Simulation summary

| Crystal | Space group | Theory | Result | observed |
|---|---|---|---|---|
| B6BaGe2 | R3m | r2SCAN | density 4.35 g/cm3; decomposition energy ΔE_d (compound minus competing phases) 262 meV atom⁻¹; atomisation energy per atom 5.34 eV per atom | - |
| C4CdN8Zn3 | C2 | r2SCAN+rVV10 | density 3.58 g/cm3; decomposition energy ΔE_d (compound minus competing phases) 28 meV atom⁻¹; atomisation energy per atom 4.82 eV per atom | - |
| Ca2O4Pt | P-62m | r2SCAN | density 6.63 g/cm3; decomposition energy ΔE_d (compound minus competing phases) 37 meV atom⁻¹; atomisation energy per atom 5.21 eV per atom | - |
| B11Be3Na9O24 | R3 | r2SCAN | density 2.26 g/cm3; decomposition energy ΔE_d (compound minus competing phases) 81 meV atom⁻¹; atomisation energy per atom 5.81 eV per atom | - |
| CaSc3O2N2 | Cmmm | r2SCAN | density 4.15 g/cm3; decomposition energy ΔE_d (compound minus competing phases) 82 meV atom⁻¹; atomisation energy per atom 6.35 eV per atom; N(E_F) 0.18 per eV per atom | - |
| As4Ta | C2/c | r2SCAN+rVV10 | density 7.72 g/cm3; decomposition energy ΔE_d (compound minus competing phases) 200 meV atom⁻¹; atomisation energy per atom 4.26 eV per atom; N(E_F) 0.34 per eV per atom | - |
| TaNb5InSn | Pmm2 | r2SCAN | density 9.77 g/cm3; decomposition energy ΔE_d (compound minus competing phases) 46 meV atom⁻¹; atomisation energy per atom 5.84 eV per atom; N(E_F) 1.29 per eV per atom | - |
| MAX-phase CGaNb2 | - | r2SCAN | density 7.69 g/cm3; decomposition energy ΔE_d (compound minus competing phases) -16 meV atom⁻¹; atomisation energy per atom 6.43 eV per atom; N(E_F) 0.43 per eV per atom | density 7.73 g/cm³ |
| kesterite Cu2GeTe4Zn | - | r2SCAN | density 5.92 g/cm3; decomposition energy ΔE_d (compound minus competing phases) 9 meV atom⁻¹; atomisation energy per atom 3.01 eV per atom | Cu2GeTe4Zn (stannite, I-42m): density 6.067 g/cm³ (300 K, X-ray) |
| GaPRu2 | P21 | LDA | density 9.53 g/cm3; decomposition energy ΔE_d (compound minus competing phases) 35 meV atom⁻¹; N(E_F) 0.14 per eV per atom | - |
| post-perovskite CaIrO3 | - | r2SCAN | density 8.24 g/cm3; decomposition energy ΔE_d (compound minus competing phases) -2 meV atom⁻¹; atomisation energy per atom 5.45 eV per atom; N(E_F) 0.24 per eV per atom | - |
| Ag2GaRb3S3Se | P21/c | r2SCAN+rVV10 | density 3.96 g/cm3; decomposition energy ΔE_d (compound minus competing phases) 47 meV atom⁻¹; atomisation energy per atom 3.32 eV per atom | - |
| (C2H6)(CH4)(HCl)2(PBrF2) | P-1 | r2SCAN+rVV10 | density 1.60 g/cm3; decomposition energy ΔE_d (compound minus competing phases) 43 meV atom⁻¹; atomisation energy per atom 3.48 eV per atom | - |
| La2NiS | Cmcm | r2SCAN | density 6.17 g/cm3; decomposition energy ΔE_d (compound minus competing phases) 48 meV atom⁻¹; atomisation energy per atom 5.17 eV per atom; N(E_F) 0.73 per eV per atom | - |
| TlLaS2 | R-3m | r2SCAN+rVV10 | density 5.86 g/cm3; decomposition energy ΔE_d (compound minus competing phases) 6 meV atom⁻¹; atomisation energy per atom 4.91 eV per atom | - |
| Al2O6Se | P42/mnm | r2SCAN | density 4.76 g/cm3; decomposition energy ΔE_d (compound minus competing phases) 34 meV atom⁻¹; atomisation energy per atom 5.06 eV per atom | - |